Calculated properties

| Crystal | Space group | Method | Remark | Result |
|---|---|---|---|---|
| Cd4SSe2Te | R3m | MN15-L | - | hole mass (harmonic mean over directions) 0.260 m_e |
| Al4YLa3S12 | Pm | r2SCAN meta-GGA | - | hole mass (harmonic mean over directions) 0.590 m_e |
| BaMgHfSe4 | P4/nbm | DFT (PBEsol) | - | hole mass (harmonic mean over directions) 0.845 m_e; shear modulus (Hill average) 12.11 GPa; Young's modulus (Hill average) 31.38 GPa; elastic constant C11 48.95 GPa; elastic constant C12 8.94 GPa |
| TlAuScLi | F-43m | mBJ | doubtful: the gap is so narrow that the bands may be inverted | hole mass (harmonic mean over directions) 0.389 m_e |